DFT results

Calculations on Mn2Ga intermetallic [#139] with r2SCAN yield a lattice constant a of 2.792 Å, a density of 8.724 g/cm³, a mean distance to the nearest neighbour of 2.406 Å and a mean distance from Mn to its 8 nearest neighbours of 2.432 Å.

Calculations on the (110) facet of Ag4SbSe4 [#12] (slab thickness = 11.0 Å) with HSE06 yield a density of states within about 0.2 eV of the Fermi level of 0.221 states/eV per atom.

With optB88-vdW, we obtain for Ta substituting for Ti in L12 TiIr3 [Pm-3m] (1 in 8) a density of states within about 0.4 eV of the Fermi level of 0.698 states/eV per atom.

With MACE-MPA-0 (machine-learned potential), we obtain for Ag6InAu intermetallic [#25] an energy of mixing from Ag3In and Ag3Au in the Pmmn structure of -0.884 meV/atom.

Calculations on a neutral Cu-on-Pd antisite defect in strontium palladium copper arsenide (Sr2PdCuAs2) [#187] (relative to the pure elements, supercell of 24 atoms) with PET-MAD-S 1.6 (machine-learned potential) yield a formation energy of 0.41 eV.

Calculations on ordered Na0.25Li0.75BeSb [#107] with PET-OMAD-S (machine-learned potential) yield a shear modulus (Hill average) of 19.35 GPa, a Young's modulus (Hill average) of 50.28 GPa, a highest zone-centre vibration of the computed cell of 476.5 cm⁻¹, an energy of mixing from NaBeSb and LiBeSb in the P4/nmm structure of 16.52 meV/atom and a Poisson's ratio (Hill average) of 0.299.

Calculations on the (001) facet of rocksalt YS (slab thickness = 8.2 Å) with PBEsol yield a surface energy of 0.67 J/m2.

Calculations on ordered YSi1.5Ge1.5 [#12] with HSE06 yield a volume of 19.6 Å³/atom.

With HSE06, we obtain for Zn substituting for Pd in YPdAl5 [P4/mmm] (1 in 4) a density of states within about 0.4 eV of the Fermi level of 0.266 states/eV per atom.

With SCAN+rVV10, we obtain for Mo-site vanadium (site 3 of 3) in a sheet of ordered W0.4Mo0.6S0.4Se1.6 (substitution level 1/6) (remark: doubtful) a work function of 5.51 eV.

Calculations on a neutral In monovacancy (site 1 of 3) in Mg2In5Bi intermetallic [#55] (32-atom simulation cell) with r2SCAN yield a mean outward shift of the defect site's first shell of neighbours of -0.103 Å and a largest shift of a host atom of 0.603 Å.

With mBEEF, we obtain for La2SeSTe4 [Pm] a computed band gap of 0.00 eV.

Calculations on the (100) facet of Ga8Al3 intermetallic [#12] (slab thickness = 4.3 Å) with HSE06 (remark: doubtful) yield a density of states within about 0.2 eV of the Fermi level of 0.411 states/eV per atom.

Calculations on lanthanum platinum germanide (LaPt4Ge12) [#204] with OFR2 yield a density of states within about 0.4 eV of the Fermi level of 0.469 states/eV per atom.

Calculations on Ta2TiNb3Mo10 [Amm2] with MACE-MPA-0 (machine-learned potential) yield a formation energy of -0.12 eV/atom.

Calculations on Tl2ZnSiTe4 [I-42m] with PET-OMat-S (machine-learned potential) yield a lowest optical phonon at the zone centre (negative if imaginary) of 13.68 cm⁻¹.

With r2SCAN, we obtain for a neutral Si-on-C antisite defect (4-fold site) in ordered Ge2.5Si2.5C [#156] (36-atom simulation cell) a mean outward shift of the defect site's first shell of neighbours of 0.262 Å and a largest shift of a host atom of 0.298 Å.

With vdW-DF2, we obtain for Pt2NiCu5 intermetallic [#115] a density of states within about 0.4 eV of the Fermi level of 0.686 states/eV per atom.

Calculations on the (100) facet of magnesium silver aluminum sulfide (Mg2AgAlS4) [#121] (slab thickness = 11.3 Å) with r2SCAN+rVV10 yield a surface energy of 1.07 J/m2.

With r2SCAN+rVV10, we obtain for S-site Cl in SiSSe [#2] (substitution level 1/12) a net spin moment of the cell of 1 μB and a largest spin moment on one atom of 0.276 μB.

With B3PW91, we obtain for a neutral Al-on-Ga antisite defect in ordered In0.5Ga0.25Al0.25N [#111] (32-atom simulation cell) a computed widest gap near the Fermi level of 2.289 eV and a computed gap between filled and empty levels of 2.289 eV.

With PBEsol, we obtain for a neutral Hg monovacancy in Hg2NiTeO6 [#148] (relative to the pure elements, supercell of 40 atoms) (remark: not the ground state) a formation energy of 2.02 eV.

With HSE06, we obtain for a (10-10) thin film of Sc3RhNi2Sn3 intermetallic (slab thickness of about 13 Å, indexed in the ordered cell, Sc atoms nearest the surface replaced with Hf) a density of states within about 0.2 eV of the Fermi level of 0.480 states/eV per atom.

With HSE06, we obtain for the (11-20) facet of SrAgBi intermetallic [#186] (slab thickness = 9.8 Å) an electron affinity of 3.29 eV.